Calculated properties

Zn6Au8TiHf in Cmmm, No. 65 by SCAN (remark: doubtful: it includes the strain energy of another functional's geometry) => E_mix (ref. TiAu4Zn3 and HfAu4Zn3, both Cmmm) -1.340 meV atom⁻¹